DFT results

Co3PtAl2 [Cm] was studied in optB88-vdW (remark: doubtful: it includes the strain energy of another functional's geometry), where its heat of formation equals -0.3 eV/atom.

Within r2SCAN, tetragonal strontium gallium tantalate [No. 87] is found to have a heat of formation of -3.1 eV/atom.

hexagonal Hf3Zr3AgSb2 [No. 189] was studied in PET-OMat-S (machine-learned potential), where its heat of formation equals -0.4 eV/atom.

Within PBEsol, trigonal MgBi2O6 [No. 162] is found to have a heat of formation of -1.3 eV/atom.

Within PBEsol, tetragonal ordered NbW0.8Mo0.2 [No. 123] is found to have a heat of formation of -0.1 eV/atom.

rhombohedral CsScS2 [No. 166] was studied in WC (remark: doubtful: it includes the strain energy of another functional's geometry), where its heat of formation equals -1.9 eV/atom.

Within LAK, SnSTe [P2/m] (remark: doubtful: it includes the strain energy of another functional's geometry) is found to have a heat of formation of -0.2 eV/atom.

tetragonal Ti3RuCoCu [No. 139] (I4/mmm ordered phase, 100% dissimilar pairs) was studied in MACE-MPA-0 (machine-learned potential), where its heat of formation equals -0.4 eV/atom.

MoMnIrGe [F-43m] was studied in SevenNet-l3i5 (machine-learned potential), where its heat of formation equals -0.1 eV/atom.

Within vdW-DF, monoclinic Ti5Ir [No. 12] (remark: doubtful: it includes the strain energy of another functional's geometry) is found to have a heat of formation of -0.4 eV/atom.

rhombohedral LiFeF6 [No. 148] was studied in vdW-DF-cx (remark: doubtful: it includes the strain energy of another functional's geometry), where its heat of formation equals -2.2 eV/atom.

ZrHfSnTe6 [P3m1] was studied in r2SCAN+rVV10, where its heat of formation equals -0.7 eV/atom.

Within LDA, orthorhombic Zr2Cu3AgSi4 [No. 21] (remark: doubtful: it includes the strain energy of another functional's geometry) is found to have a heat of formation of -0.4 eV/atom.

monoclinic ordered Sn1.5Ge2.5Pb3 [No. 8] was studied in PET-MAD-S 1.6 (machine-learned potential), where its heat of formation equals 0.2 eV/atom.

Ni2In-type MnFeGe [No. 194] was studied in PBEsol, where its heat of formation equals -0.1 eV/atom.

trigonal NbW3S7Se [No. 156] was studied in LDA (remark: doubtful: it includes the strain energy of another functional's geometry), where its heat of formation equals -1.1 eV/atom.

Within r2SCAN, rhombohedral Mg2Be2ZnTe5 [No. 160] is found to have a heat of formation of -0.3 eV/atom.

Within r2SCAN, orthorhombic Fe2NiAl2B2 [No. 65] (remark: doubtful: it includes the strain energy of another functional's geometry) is found to have a heat of formation of -0.4 eV/atom.

monoclinic In5GaP4Sb2 [No. 6] was studied in PBEsol, where its heat of formation equals -0.1 eV/atom.

Within HSE06, triclinic ordered LiIn0.5Ga0.5SeTe [No. 1] is found to have a heat of formation of -0.8 eV/atom.

Cd5SSeTe3 [Cm] was studied in BEEF-vdW (remark: doubtful: it includes the strain energy of another functional's geometry), where its heat of formation equals -0.5 eV/atom.

Within PBEsol, InNbF5 [Imma] is found to have a heat of formation of -2.6 eV/atom.

TaWMo2Si2Ge6 [Imm2] was studied in MACE-MPA-0 (machine-learned potential), where its heat of formation equals -0.2 eV/atom.

Th2NAsO [P1] was studied in PBEsol, where its heat of formation equals -2.3 eV/atom.